transition-state theory on rev-vdW-DF2//r²SCAN+rVV10 predicts that the reaction [C2H3O2]* + MoOCl4 → Cl* + [C2H3O2]MoOCl3 at a full inhibitor layer of acetic acid (bound by AcOH + OH* → C2H3O2* + H2O; 3.4 per nm²) on a-SiO2 (4.1 OH/nm²) (A = 1.45 nm², P = 10 Pa) (remark: not checked against measurements; an unconfirmed saddle; one patch of a glass that a learned potential made; the slab has a lower form; with estimated vibrations) has a log10 of the net rate per site in s⁻¹, ignoring competing reactions (250 °C) of -9.1, a log10 of the net rate per site in s⁻¹, ignoring competing reactions (400 °C) of -7.3 and a log10 of the net rate per site in s⁻¹, ignoring competing reactions (550 °C) of -6.2.